rVV10 gives Ga7AlS8 (P3m1) a wavenumber of the lowest-lying optical phonon at the Brillouin zone centre (negative if imaginary) of 15.34 1/cm. rev-vdW-DF2 predicts that PtTeBr2 (No. 11) has a wavenumber of the lowest-lying optical phonon at the Brillouin zone centre (negative if imaginary) of 36.79 1/cm. evGW@r2SCAN gives Y2WN4 (No. 70) a calculated minimum direct energy gap of 2.260 eV. SevenNet-0 (machine-learned potential) gives BaPd2Pt2Ag (No. 44) a Hill shear modulus of 27.23 GPa, a Young's modulus E in the Hill approximation of 74.89 GPa, a Poisson's ratio (Voigt–Reuss–Hill average) of 0.375, a polycrystalline longitudinal elastic wave velocity v_l of 3.403 km/s, a transverse sound velocity v_t of the polycrystalline aggregate of 1.520 km/s and an elastic Debye temperature θ_D of 188.3 K. r²SCAN predicts that YNiZn4 (No. 187) has a phonon resistivity ρ_ph perpendicular to c at T = 300 K of 31.93 micro-ohm cm, a 300 K lattice-scattering resistivity along c of 20.10 micro-ohm cm, an electron-phonon coupling parameter of 0.544 and an electron mean free path λ (300 K) of 5.309 nm. SG4 predicts that CsLiSnBr4Cl2 (No. 5) has an average high-frequency dielectric constant of 2.917 and a directionally averaged long-wavelength refractive index of 1.708. vdW-DF predicts that Mg2HfZn6 (P6/mmm) has a DOS within ~0.2 eV of E_F of 0.439 states/eV per atom. BEEF-vdW predicts that Co2NiAl3 (No. 12) has an elastic Debye temperature θ_D of 552.6 K. r²SCAN predicts that Mg2Zn3Te5 (I-4m2) (-0.75% uniaxial strain along [110]) has a wavenumber of the lowest-lying optical phonon at the Brillouin zone centre (negative if imaginary) of 34.75 1/cm, an average high-frequency dielectric constant of 6.544 and a directionally averaged long-wavelength refractive index of 2.558. GGA-PBEsol predicts that InSH (No. 187) (on the lattice of ScSH) has a DOS within ~0.2 eV of E_F of 0.295 states/eV per atom and an average Fermi velocity of 5.519 10⁵ m/s. r²SCAN gives PbCd3Se2Te2 (No. 38) a wavenumber of the lowest-lying optical phonon at the Brillouin zone centre (negative if imaginary) of 20.50 1/cm, a lattice thermal conductivity (κ_xx + κ_yy + κ_zz)/3 at 300 K of 1.182 W/m-K and a κ_l,avg (300 K, no isotope scattering) of 1.186 W/m-K. GGA-PBEsol predicts that spinel ZnGa2O4 (Fd-3m) has a heat of formation of -1.89 eV atom⁻¹. HISS predicts that ZnGa2SiAs4 (No. 121) (+1% biaxial strain in the (100) plane) (remark: without LO-TO splitting) has a highest-frequency Γ mode without LO–TO splitting of 404 1/cm. WC predicts that ScTaB4 (No. 191) (on the lattice of ScVB4) has a DOS within ~0.2 eV of E_F of 0.142 states/eV per atom. PET-MAD-S 1.6 (machine-learned potential) predicts that ordered In0.5Al0.5Sb (No. 156) (+1.5% biaxial strain in the (11-20) plane) has a total energy per atom referenced to zero strain of 3.909 meV/atom and an average in-plane stress (σ_xx + σ_yy)/2 (tensile > 0) of 1.302 GPa. GGA-PBEsol predicts that B2NP (No. 31) has a heat of formation of -0.41 eV atom⁻¹. HSE06 predicts that Ni2GaZn (P63/mmc) has a calculated energy gap of 0.00 eV. GGA-PBEsol predicts that MgLuNi2P2 (P-3m1) has a volume per atom of 14.9 Å^3/atom. HSE06 gives ZnSiAsP (No. 24) a calculated energy gap of 1.84 eV. HSE06 predicts that Sc5InN6 (P-3m1) (remark: doubtful: it includes the strain energy of another functional's geometry) has a heat of formation of -1.72 eV atom⁻¹. HSE06+D3 gives HgPtCl6 (No. 12) (-3% uniaxial strain along [001]) a volume per atom of 25.3 Å^3/atom. HSE06 gives IrAg2CuAl4 (No. 156) a B_0 of 122 GPa. GGA-PBEsol predicts that Ir4NbV3 (No. 139) (remark: without LO-TO splitting) has a highest-frequency Γ mode without LO–TO splitting of 277 1/cm. MACE-MPA-0 (machine-learned potential) predicts that AlHf4N4 (I4/m) (at 4 GPa) has a volume per atom of 12.1 Å^3/atom. N12 gives MgScGa (P63/mmc) a DOS within ~0.2 eV of E_F of 0.269 states/eV per atom. r²SCAN gives In2Ga2BAs5 (No. 119) (+1.5% uniaxial strain along [110]) a wavenumber of the lowest-lying optical phonon at the Brillouin zone centre (negative if imaginary) of 46.40 1/cm. rev-vdW-DF2 gives ordered Hf0.5Zr0.5Ge (No. 6) a calculated energy gap of 0.00 eV. SevenNet-0 (machine-learned potential) gives IrPd5As (No. 123) a volume per atom of 16.0 Å^3/atom. GGA-PBEsol gives KAgZn3S3O (No. 8) (remark: doubtful: the cell and its end members may not have kept one structure) a ΔE_mix vs. Cm KAgZn3O4 and Cm KAgZn3S4 of 34.78 meV/atom. WC gives Pt4Pd (R-3m) a DOS within ~0.2 eV of E_F of 1.846 states/eV per atom. SevenNet-0 (machine-learned potential) predicts that KGeO3 (P4mm) (remark: without LO-TO splitting) has a highest-frequency Γ mode without LO–TO splitting of 677 1/cm. PET-OMAD-S (machine-learned potential) predicts that CaY3Pt4Cd2 (No. 5) has a wavenumber of the lowest-lying optical phonon at the Brillouin zone centre (negative if imaginary) of 51.23 1/cm.